Calculated properties

formula, space group, system, theory, remark, result
ZnBeTe2, I-42d, holes, HSE06+SOC, -, Seebeck coefficient at 300 K and a carrier concentration of 1e+18 cm⁻³ 445 uV/K; Seebeck coefficient at 300 K and a carrier concentration of 1e+19 cm⁻³ 252 uV/K; Seebeck coefficient at 300 K and a carrier concentration of 1e+20 cm⁻³ 93 uV/K; Seebeck coefficient at 300 K and a carrier concentration of 1e+21 cm⁻³ 28 uV/K
Hf₂ZrNiPd₃As₄, Pm, p-type conduction, HSE06+SOC, -, Seebeck coefficient at 300 K and a carrier concentration of 1e+18 cm⁻³ -3 uV/K; Seebeck coefficient at 300 K and a carrier concentration of 1e+19 cm⁻³ -2 uV/K; Seebeck coefficient at 300 K and a carrier concentration of 1e+20 cm⁻³ 1 uV/K; Seebeck coefficient at 300 K and a carrier concentration of 1e+21 cm⁻³ 22 uV/K
ZnS2, Pa-3, holes, HSE06+SOC, -, Seebeck coefficient at 300 K and a carrier concentration of 1e+18 cm⁻³ 551 uV/K; Seebeck coefficient at 300 K and a carrier concentration of 1e+19 cm⁻³ 354 uV/K; Seebeck coefficient at 300 K and a carrier concentration of 1e+20 cm⁻³ 168 uV/K; Seebeck coefficient at 300 K and a carrier concentration of 1e+21 cm⁻³ 45 uV/K
CdZn₂Se₃, Cc, p-type conduction, HSE06+SOC, -, Seebeck coefficient at 300 K and a carrier concentration of 1e+18 cm⁻³ 494 uV/K; Seebeck coefficient at 300 K and a carrier concentration of 1e+19 cm⁻³ 299 uV/K; Seebeck coefficient at 300 K and a carrier concentration of 1e+20 cm⁻³ 131 uV/K; Seebeck coefficient at 300 K and a carrier concentration of 1e+21 cm⁻³ 45 uV/K
Ba3Bi2O6, I4/mmm, holes, HSE06+SOC, -, Seebeck coefficient at 300 K and a carrier concentration of 1e+18 cm⁻³ 433 uV/K; Seebeck coefficient at 300 K and a carrier concentration of 1e+19 cm⁻³ 235 uV/K; Seebeck coefficient at 300 K and a carrier concentration of 1e+20 cm⁻³ 58 uV/K
Au₇P₁₀I, P-31m, free carriers (electrons), r2SCAN+SOC, "The undoped crystal's own electrons and holes change the coefficient by 10 μV/K or more up to 10¹⁸ per cm³ at 600 K and up to 10¹⁹ at 900 K, and the second set's often at heavier doping and lower temperature too. Those values hang on the gap, and on giving electrons and holes the same relaxation time. r2SCAN usually makes a gap too narrow. HSE06 gives these bands a gap of 0.83 eV", Seebeck coefficient at 300 K and a carrier concentration of 1e+18 cm⁻³ -397 uV/K; Seebeck coefficient at 300 K and a carrier concentration of 1e+19 cm⁻³ -204 uV/K; Seebeck coefficient at 300 K and a carrier concentration of 1e+20 cm⁻³ -56 uV/K
ordered Ba₀.₂₅Sr₀.₇₅TiO₃, P4/mmm, free carriers (electrons), r2SCAN+SOC, -, Seebeck coefficient at 300 K and a carrier concentration of 1e+18 cm⁻³ -603 uV/K; Seebeck coefficient at 300 K and a carrier concentration of 1e+19 cm⁻³ -406 uV/K; Seebeck coefficient at 300 K and a carrier concentration of 1e+20 cm⁻³ -219 uV/K; Seebeck coefficient at 300 K and a carrier concentration of 1e+21 cm⁻³ -83 uV/K
ordered ZnSe₀.₅S₀.₅, P3m1, p-type conduction, HSE06+SOC, -, Seebeck coefficient at 300 K and a carrier concentration of 1e+18 cm⁻³ 429 uV/K; Seebeck coefficient at 300 K and a carrier concentration of 1e+19 cm⁻³ 239 uV/K; Seebeck coefficient at 300 K and a carrier concentration of 1e+20 cm⁻³ 101 uV/K; Seebeck coefficient at 300 K and a carrier concentration of 1e+21 cm⁻³ 42 uV/K
MgTiTeO6, P-31c, electrons, HSE06+SOC, -, Seebeck coefficient at 300 K and a carrier concentration of 1e+18 cm⁻³ -526 uV/K; Seebeck coefficient at 300 K and a carrier concentration of 1e+19 cm⁻³ -330 uV/K; Seebeck coefficient at 300 K and a carrier concentration of 1e+20 cm⁻³ -152 uV/K; Seebeck coefficient at 300 K and a carrier concentration of 1e+21 cm⁻³ -51 uV/K
BaSr2ZrO5, Immm, electrons, HSE06+SOC, -, Seebeck coefficient at 300 K and a carrier concentration of 1e+18 cm⁻³ -528 uV/K; Seebeck coefficient at 300 K and a carrier concentration of 1e+19 cm⁻³ -332 uV/K; Seebeck coefficient at 300 K and a carrier concentration of 1e+20 cm⁻³ -157 uV/K; Seebeck coefficient at 300 K and a carrier concentration of 1e+21 cm⁻³ -48 uV/K
MgIn₂SnAs₄, I-42m, free carriers (electrons), r2SCAN+SOC, "The undoped crystal's own electrons and holes change the coefficient by 10 μV/K or more up to 10¹⁸ per cm³ at 900 K, and the second set's often at heavier doping and lower temperature too. Those values hang on the gap, and on giving electrons and holes the same relaxation time. r2SCAN usually makes a gap too narrow. HSE06 gives these bands a gap of 0.85 eV", Seebeck coefficient at 300 K and a carrier concentration of 1e+18 cm⁻³ -142 uV/K; Seebeck coefficient at 300 K and a carrier concentration of 1e+19 cm⁻³ -45 uV/K
SrGaSbO5, C2/c, holes, r2SCAN+SOC, -, Seebeck coefficient at 300 K and a carrier concentration of 1e+18 cm⁻³ 713 uV/K; Seebeck coefficient at 300 K and a carrier concentration of 1e+19 cm⁻³ 515 uV/K; Seebeck coefficient at 300 K and a carrier concentration of 1e+20 cm⁻³ 318 uV/K; Seebeck coefficient at 300 K and a carrier concentration of 1e+21 cm⁻³ 131 uV/K
Cd₂GeP₄, Pnma, free carriers (electrons), HSE06+SOC, -, Seebeck coefficient at 300 K and a carrier concentration of 1e+18 cm⁻³ -518 uV/K; Seebeck coefficient at 300 K and a carrier concentration of 1e+19 cm⁻³ -323 uV/K; Seebeck coefficient at 300 K and a carrier concentration of 1e+20 cm⁻³ -142 uV/K; Seebeck coefficient at 300 K and a carrier concentration of 1e+21 cm⁻³ -25 uV/K
Ca₆Si₂O, Fm-3m, free carriers (electrons), r2SCAN+SOC, "The undoped crystal's own electrons and holes change the coefficient by 10 μV/K or more up to 10¹⁸ per cm³ at 600 K and up to 10¹⁹ at 900 K, and the second set's often at heavier doping and lower temperature too. Those values hang on the gap, and on giving electrons and holes the same relaxation time. r2SCAN usually makes a gap too narrow. HSE06 gives these bands a gap of 0.73 eV", Seebeck coefficient at 300 K and a carrier concentration of 1e+18 cm⁻³ -363 uV/K; Seebeck coefficient at 300 K and a carrier concentration of 1e+19 cm⁻³ -178 uV/K; Seebeck coefficient at 300 K and a carrier concentration of 1e+20 cm⁻³ -55 uV/K; Seebeck coefficient at 300 K and a carrier concentration of 1e+21 cm⁻³ -23 uV/K
RbK2PdF5, P4/mbm, electrons, HSE06+SOC, "The electrons are so heavy that they may hop rather than move in bands, which the calculation assumes", Seebeck coefficient at 300 K and a carrier concentration of 1e+18 cm⁻³ -810 uV/K; Seebeck coefficient at 300 K and a carrier concentration of 1e+19 cm⁻³ -612 uV/K; Seebeck coefficient at 300 K and a carrier concentration of 1e+20 cm⁻³ -413 uV/K; Seebeck coefficient at 300 K and a carrier concentration of 1e+21 cm⁻³ -208 uV/K
ordered GaSb₀.₇₅As₀.₂₅, P-43m, free carriers (electrons), r2SCAN+SOC, "The undoped crystal's own electrons and holes change the coefficient by 10 μV/K or more up to 10¹⁹ per cm³ at 300 K, up to 10¹⁹ at 600 K and up to 10¹⁹ at 900 K, and the second set's often at heavier doping and lower temperature too. Those values hang on the overlap, and on giving electrons and holes the same relaxation time. r2SCAN can close a real gap. HSE06 gives these bands a gap of 0.27 eV", Seebeck coefficient at 300 K and a carrier concentration of 1e+18 cm⁻³ -17 uV/K; Seebeck coefficient at 300 K and a carrier concentration of 1e+19 cm⁻³ -71 uV/K; Seebeck coefficient at 300 K and a carrier concentration of 1e+20 cm⁻³ -30 uV/K